Computed values

NiNb (Pm-3m) by DFT-LDA → density of states within about 0.2 eV of the Fermi level 1.373 states/eV per atom, mean Fermi velocity 3.583 10⁵ m/s
Nb2Pd3Ag (P4mm) by LAK → density of states within about 0.2 eV of the Fermi level 0.614 states/eV per atom
Ti<sub>3</sub>S<sub>4</sub>SeTe (P3m1) by TASK → density of states within about 0.2 eV of the Fermi level 0.293 states/eV per atom
L12 FePt<sub>3</sub> (Pm-3m), +1.6% uniaxial strain along [111], other dimensions held by GGA-PBEsol (remark: not the ground state) → density of states within about 0.2 eV of the Fermi level 1.192 states/eV per atom, mean Fermi velocity 3.013 10⁵ m/s, spin polarisation near the Fermi level -42.99 %, largest spin moment on one atom 3.220 μB, energy relative to the unstrained cell 4.488 meV/atom, uniaxial stress, positive in tension 6.292 GPa [experiment: unstrained FePt3 (Cu3Au type, Pm-3m): ordered moment 3.3 μB (for Fe, atomically ordered, neutron diffraction)]
HfFeIr2 (P4/mmm) by r²SCAN (remark: doubtful: it relaxed to a cell whose proportions differ from the given one's by over 8%) → density of states within about 0.2 eV of the Fermi level 0.556 states/eV per atom, mean Fermi velocity 4.111 10⁵ m/s, spin polarisation near the Fermi level -71.15 %, shear modulus (Hill average) 90.42 GPa, Young's modulus (Hill average) 240.8 GPa, elastic constant C11 319.8 GPa
rock-salt cobalt(II) oxide (Fm-3m), +0.8% biaxial strain in the (110) plane by DFT-LDA (remark: not the ground state) → density of states within about 0.2 eV of the Fermi level 1.980 states/eV per atom, mean Fermi velocity 1.643 10⁵ m/s, spin polarisation near the Fermi level -66.48 %, largest spin moment on one atom 2.090 μB [experiment: unstrained CoO (rock salt, Fm-3m): ordered moment 3.7 μB (for Co)]
TaW<sub>2</sub>Ga (Ama2) by N12 → density of states within about 0.2 eV of the Fermi level 0.437 states/eV per atom
OsCuO3 (R-3) by optPBE-vdW (remark: doubtful: it relaxed to a cell whose proportions differ from the given one's by over 8%) → density of states within about 0.2 eV of the Fermi level 0.750 states/eV per atom
AuAlO<sub>2</sub> (R3m) by DFT-LDA → density of states within about 0.2 eV of the Fermi level 0.758 states/eV per atom, mean Fermi velocity 1.000 10⁵ m/s
Gd<sub>2</sub>Pd<sub>6</sub>In (P-3m1), -1.5% uniaxial strain along [0001] by r²SCAN (remark: doubtful) → density of states within about 0.2 eV of the Fermi level 0.354 states/eV per atom
β-brass (CuZn) (Pm-3m), -1.5% biaxial strain in the (111) plane by WC → density of states within about 0.2 eV of the Fermi level 0.240 states/eV per atom, mean Fermi velocity 13.07 10⁵ m/s, energy relative to the unstrained cell 5.580 meV/atom, mean in-plane stress, positive in tension -4.646 GPa
YPd<sub>5</sub>Al<sub>4</sub> (P4/mmm) by vdW-DF2 (remark: doubtful) → density of states within about 0.2 eV of the Fermi level 0.393 states/eV per atom
CaLaIr<sub>4</sub>As<sub>4</sub> (P4/mmm), +4.5% biaxial strain in the (001) plane, other dimensions held by HSE → density of states within about 0.2 eV of the Fermi level 0.357 states/eV per atom
Sr2Fe3O5 (Cmmm), on the lattice of Sr2Cu3O5 by DFT-LDA → density of states within about 0.2 eV of the Fermi level 0.626 states/eV per atom, spin polarisation near the Fermi level -61.11 %, largest spin moment on one atom 2.883 μB
AuPd<sub>2</sub>SnBi (P3m1) by HSE12s → density of states within about 0.2 eV of the Fermi level 0.302 states/eV per atom
ZrNi<sub>2</sub>Cd<sub>3</sub> (P6/mmm), on the lattice of ZrNi2Zn3 by HSE → density of states within about 0.2 eV of the Fermi level 0.448 states/eV per atom, largest spin moment on one atom 0.000 μB
Hf<sub>4</sub>N<sub>3</sub> (R-3m) by TM → density of states within about 0.2 eV of the Fermi level 0.365 states/eV per atom
Pd4Cd3Ag2 (Immm) by DFT-LDA → density of states within about 0.2 eV of the Fermi level 0.324 states/eV per atom
PdAu5Zn4 (Cmmm), on the lattice of PdAu5Cu4 by r2SCAN+rVV10 → density of states within about 0.2 eV of the Fermi level 0.271 states/eV per atom
Rh2Sn3Pb (Fmm2) by r²SCAN → density of states within about 0.2 eV of the Fermi level 0.398 states/eV per atom, shear modulus (Hill average) 48.19 GPa, Young's modulus (Hill average) 126.5 GPa, Poisson's ratio (Hill average) 0.313, longitudinal speed of sound in a polycrystal 4.109 km/s, transverse speed of sound in a polycrystal 2.145 km/s
LaLi<sub>2</sub>Au<sub>3</sub> (P4/mmm) by PBEsol+SOC → density of states within about 0.2 eV of the Fermi level 0.521 states/eV per atom
UAuCu<sub>4</sub> (F-43m), +2.4% uniaxial strain along [001], other dimensions held by HSE (remark: not the ground state) → density of states within about 0.2 eV of the Fermi level 0.510 states/eV per atom, spin polarisation near the Fermi level 8.87 %, largest spin moment on one atom 1.940 μB
Co<sub>2</sub>Ga<sub>2</sub>Ge (P-3m1) by BLYP → density of states within about 0.2 eV of the Fermi level 0.646 states/eV per atom
Sc<sub>2</sub>ZnSb<sub>4</sub> (P-4m2) by vdW-DF2 (remark: doubtful: the k-mesh, or the interpolation on it, may be too coarse) → density of states within about 0.2 eV of the Fermi level 0.401 states/eV per atom